formula & symmetry & case & method & result \\
\hline
Cr3Si-type V3Pt & - & +1.5% [110] uniaxial strain, lateral dimensions fixed & r2SCAN+SOC & N(E) within ~0.2 eV of E_F 1.325 states/eV per atom; ΔE vs. the undeformed cell 3.547 meV/atom; stress along the uniaxial loading direction (positive for tension) 5.435 GPa \\
Sr2Ga2Al & Immm & - & HSE12s & N(E) within ~0.2 eV of E_F 0.544 states/eV per atom \\
Nb2IrPt5 & I4/mmm & -3% uniaxial strain along [100] & DFT-LDA & N(E) within ~0.2 eV of E_F 0.960 states/eV per atom \\
Hf2Pd & I4/mmm & - & LAK & N(E) within ~0.2 eV of E_F 0.654 states/eV per atom; average v_F 4.681 10⁵ m/s \\
LuMn2O6 & P-31m & - & optB88-vdW & N(E) within ~0.2 eV of E_F 0.502 states/eV per atom; degree of spin polarisation around E_F 100 %; largest single-site spin moment (m_max) 2.393 μB \\
Ag2CuGeS4 & I-4 & - & r2SCAN+SOC & N(E) within ~0.2 eV of E_F 0.724 states/eV per atom \\
TaTi2Al4 & I4/mmm & - & MS0 & N(E) within ~0.2 eV of E_F 0.527 states/eV per atom \\
CrC & Fm-3m & under biaxial strain of -1.6% in the (110) plane & r²SCAN & N(E) within ~0.2 eV of E_F 0.507 states/eV per atom; average v_F 2.698 10⁵ m/s; degree of spin polarisation around E_F 72.54 %; largest single-site spin moment (m_max) 1.970 μB; ΔE vs. the undeformed cell 6.632 meV/atom; avg. in-plane stress (+ = tension) -7.867 GPa \\
W2B & I4/mcm & +4.5% [100] uniaxial strain, lateral dimensions fixed & r²SCAN & N(E) within ~0.2 eV of E_F 0.548 states/eV per atom; ΔE vs. the undeformed cell 40.24 meV/atom; stress along the uniaxial loading direction (positive for tension) 21.84 GPa \\
Nb2Co & I4/mcm & - & DFT-LDA & N(E) within ~0.2 eV of E_F 0.878 states/eV per atom \\
In2BAlAs4 & R3m & - & r²SCAN & N(E) within ~0.2 eV of E_F 0.035 states/eV per atom \\
La2AgIn3 & P3m1 & external pressure of 6 GPa & AM05 & N(E) within ~0.2 eV of E_F 0.551 states/eV per atom \\
Nb2CuCS2 & P3m1 & at 10 GPa & LAK & N(E) within ~0.2 eV of E_F 0.232 states/eV per atom \\
Ti4MoCo3 & P4/mmm & - & GGA-PBEsol & N(E) within ~0.2 eV of E_F 0.937 states/eV per atom; Voigt–Reuss–Hill shear modulus 53.06 GPa; Hill-averaged Young's modulus 145.6 GPa; C11 257.6 GPa; C12 199.0 GPa; C13 118.6 GPa \\
HfRh2Zn & I4/mmm & using the TaRh2Zn cell parameters & SCAN+rVV10 & N(E) within ~0.2 eV of E_F 0.375 states/eV per atom; average v_F 6.808 10⁵ m/s \\
Ti3NbSi2 & Cmmm & - & SCAN & N(E) within ~0.2 eV of E_F 0.736 states/eV per atom \\
V4MgC2Sb & P-6m2 & - & r²SCAN & N(E) within ~0.2 eV of E_F 0.715 states/eV per atom \\
LiPtIn2 & Fm-3m & - & r²SCAN & N(E) within ~0.2 eV of E_F 0.228 states/eV per atom; average v_F 11.97 10⁵ m/s; isotropically averaged Drude plasma energy 7.182 eV; (ρλ)_avg over directions 12.05 10⁻¹⁶ Ω m² \\
VIr2Zn & P4/mmm & -2% biaxial strain in the (001) plane & HSE & N(E) within ~0.2 eV of E_F 0.529 states/eV per atom; average v_F 6.293 10⁵ m/s; ΔE vs. the undeformed cell 10.44 meV/atom; avg. in-plane stress (+ = tension) -6.602 GPa \\
Zr2Te & P-3m1 & - & GGA-PBEsol & N(E) within ~0.2 eV of E_F 0.470 states/eV per atom; average v_F 2.131 10⁵ m/s \\
YAlSi & P-62m & - & DFT-LDA & N(E) within ~0.2 eV of E_F 0.341 states/eV per atom \\
Y2CoGe3 & Cm & - & HSE & N(E) within ~0.2 eV of E_F 0.387 states/eV per atom \\
Os2N & P6_3/mmc & - & r²SCAN & N(E) within ~0.2 eV of E_F 0.643 states/eV per atom \\
TiIrZnCu & F-43m & - & HSE12s & N(E) within ~0.2 eV of E_F 0.665 states/eV per atom; average v_F 4.525 10⁵ m/s \\